With hybrid DFT (HSE06), we obtain for Cl_{O} in rhombohedral TiBaO3 (remark: this charge state isn't settled) a dNN(Cl–Ti) at q = +1 of 2.36 Å, an off-centre displacement of the Cl atom at charge +1 of 0.06 Å, a dNN(Cl–Ti) at q = 0 of 2.34 Å and an off-centre displacement of the Cl atom at charge 0 of 0.05 Å.
Calculations on Cl_{O} in anatase TiO2 with DD-RSH-CAM yield a dNN(Cl–Ti) at q = +1 of 2.32 Å, an off-centre displacement of the Cl atom at charge +1 of 0.63 Å, a dNN(Cl–Ti) at q = 0 of 2.30 Å and an off-centre displacement of the Cl atom at charge 0 of 0.51 Å.